Task: estimate the r2SCAN+D4 result for TaRhGe (tantalum rhodium germanide) (space group Pnma, orthorhombic).
Answer: shear modulus 104 GPa and Young's modulus 273 GPa

Task: estimate the r2SCAN+U result for Mg$_{7}$Mn$_{5}$V$_{4}$O$_{16}$ (magnesium manganese vanadium oxide) (space group P$\bar{4}$m2, tetragonal).
Answer: shear modulus 101 GPa and Young's modulus 252 GPa

Q: What does DFT-r2SCAN give for the Ca-Mg-Cu compound CaMgCu$_{4}$ (space group F$\bar{4}$3m, cubic)?
A: The shear modulus is 33 GPa and the Young's modulus is 89 GPa.

Q: What does DFT-r2SCAN give for O$_{12}$Ru$_{2}$Sr$_{4}$Te (space group C2/m, monoclinic)?
A: The shear modulus is 54 GPa and the Young's modulus is 140 GPa.

Task: estimate the r2SCAN+U result for KTi₂F₇ (space group I4/mmm).
Answer: shear modulus 34 GPa and Young's modulus 84 GPa

Q: What does DFT-r2SCAN give for BiVO$_{4}$ (bismuth vanadium oxide) (space group C2, monoclinic)?
A: The shear modulus is 43 GPa and the Young's modulus is 110 GPa.

Q: What does r2SCAN+U give for LiNiRuO$_{4}$ (lithium nickel ruthenium oxide) (space group Imma, orthorhombic)?
A: The shear modulus is 55 GPa and the Young's modulus is 141 GPa.

Q: What does DFT-r2SCAN give for Mn$_{2}$ZnAs$_{2}$ (manganese zinc arsenide) (space group Ibam, orthorhombic)?
A: The shear modulus is 24 GPa and the Young's modulus is 63 GPa.